Crystal  Space group  System  Functional  Result
Cd3SSeTe  Imm2  +2% biaxial strain in the (001) plane  PET-OMAD-S (machine-learned potential)  E_strain 3.292 meV atom⁻¹; average in-plane normal stress (+ tensile, − compressive) 0.876 GPa
ordered K0.5Rb0.5Au  Fm-3m, no. 225  -1.6% biaxial strain in the (001) plane  PBEsol+D3  E_strain 1.133 meV atom⁻¹; average in-plane normal stress (+ tensile, − compressive) -0.408 GPa
C1 O1 V2  R-3m, no. 166  -4.5% biaxial strain in the (0001) plane  SevenNet-l3i5 (machine-learned potential)  E_strain 45.94 meV atom⁻¹; average in-plane normal stress (+ tensile, − compressive) -17.14 GPa
Al1 B3 N4  P3m1, no. 156  -1% biaxial strain in the (11-20) plane  PET-MAD-S 1.6 (machine-learned potential)  E_strain 3.560 meV atom⁻¹; average in-plane normal stress (+ tensile, − compressive) -8.311 GPa
InCrO3  R3c  +2% biaxial strain in the (11-20) plane, other dimensions held  PET-OMat-S (machine-learned potential)  E_strain 10.31 meV atom⁻¹; average in-plane normal stress (+ tensile, − compressive) 6.797 GPa
stannite Cu2CdGeSe4  I-42m  -0.75% biaxial strain in the (110) plane  PBEsol  E_strain 0.921 meV atom⁻¹; average in-plane normal stress (+ tensile, − compressive) -0.819 GPa
ordered In0.5Ga0.5Te  I4/mcm, no. 140  +0.8% uniaxial strain along [001]  PBEsol  E_strain 0.325 meV atom⁻¹; σ_uniaxial (tensile > 0) 0.486 GPa
D019 Ti3Ga  -  +1.5% uniaxial strain along [11-20]  r²SCAN+rVV10  E_strain 1.380 meV atom⁻¹; σ_uniaxial (tensile > 0) 1.946 GPa